Simulation summary

According to PET-MAD-S 1.6 (machine-learned potential), Y2PdAl6 [P-3m1] has a heat of formation of -0.6 eV per atom.
At the SevenNet-0 (machine-learned potential) level, Ga4PNSb2 [Pmm2] (remark: doubtful: it relaxed to a cell whose proportions differ from the given one's by over 8%) shows a heat of formation of -0.1 eV per atom.
At the MACE-MPA-0+D3(BJ) (machine-learned potential) level, CdHgZn5S7 [R3m] shows a heat of formation of -0.7 eV per atom.
At the r2SCAN-L level, Pb6S5Te [C2/m] (remark: doubtful: it includes the strain energy of another functional's geometry) shows a heat of formation of -0.6 eV per atom.
At the GGA-PBEsol level, Sr2RuTlO6 [Fm-3m] (remark: not the ground state) shows a heat of formation of -1.7 eV per atom.
According to MACE-MPA-0 (machine-learned potential), Ba3ZnO [Pm-3m] has a heat of formation of -1.1 eV per atom.
According to HSE, W2Mo4CoRu3 [Amm2] has a heat of formation of 0.1 eV per atom.
According to MACE-MPA-0 (machine-learned potential), ZnAl4P4S [R3m] has a heat of formation of -0.7 eV per atom.
According to SevenNet-l3i5+D3(BJ) (machine-learned potential), Hf2Te2Se5S3 [P1] has a heat of formation of -0.7 eV per atom.
At the r2SCAN+D3(BJ)-ATM+SOC level, CsRbGe2F6 [Pm] shows a heat of formation of -2.7 eV per atom.
According to LDA, CsRbCdCa2O4 [Cm] has a heat of formation of -2.0 eV per atom.
According to SevenNet-0 (machine-learned potential), ErCoSi [P4/nmm] has a heat of formation of -0.8 eV per atom.
At the HSE level, CaSn2 [P-3m1] shows a heat of formation of -0.4 eV per atom.
At the GGA-PBEsol level, Na2CuAsS4 [I-42m] shows a heat of formation of -0.5 eV per atom.
At the WC level, Ge2SSe [I4_1/amd] shows a heat of formation of -0.3 eV per atom.
At the r2SCAN+D3(BJ) level, Cs2NaAlBr5F [I4mm] shows a heat of formation of -2.2 eV per atom.
At the SOGGA level, TiPtGe [P6_3mc] shows a heat of formation of -0.8 eV per atom.
According to GGA-PBEsol, SnCd2Zn3Te6 [P3m1] has a heat of formation of -0.3 eV per atom.
At the r²SCAN level, BaCdF4 [Cmcm] shows a heat of formation of -3.3 eV per atom.
According to rSCAN, Rh2In2Sn [P-3m1] (remark: doubtful: it includes the strain energy of another functional's geometry) has a heat of formation of -0.5 eV per atom.
According to r²SCAN, AlPO4 (aluminium orthophosphate) [P2/c] has a heat of formation of -2.6 eV per atom. When AlPO4 (phase not stated) is measured, the formation enthalpy is -1733.8 kJ/mol (single crystal, 298 K).
At the PET-OMat-S (machine-learned potential) level, ScTiAl6 [P-6m2] shows a heat of formation of -0.4 eV per atom.
At the LDA level, Cs2Ag2HfSeS3 [P1] (remark: doubtful: it includes the strain energy of another functional's geometry) shows a heat of formation of -1.1 eV per atom.
According to PET-OMat-S (machine-learned potential), YLaInSn [F-43m] has a heat of formation of -0.6 eV per atom.
According to SOGGA11, SrCF [C2/m] has a heat of formation of -1.8 eV per atom.
According to SevenNet-0 (machine-learned potential), K2MgGeSe4 [I-42m] has a heat of formation of -1.0 eV per atom.
At the r2SCAN+D3(BJ)-ATM level, AgInSO5 [C2/c] (remark: doubtful: it includes the strain energy of another functional's geometry) shows a heat of formation of -1.4 eV per atom.
According to r²SCAN, SrAlGaB2O7 [R3] has a heat of formation of -2.8 eV per atom.
At the LDA level, HfTa3N4 [Pmmm] shows a heat of formation of -1.5 eV per atom.
At the GGA-PBEsol level, Ti2Se [P6_3/mmc] shows a heat of formation of -0.8 eV per atom.
According to r²SCAN, CaSc2ZrO6 [R-3] has a heat of formation of -3.6 eV per atom.
According to r²SCAN, Al3Ga2As5 [Imm2] has a heat of formation of -0.6 eV per atom.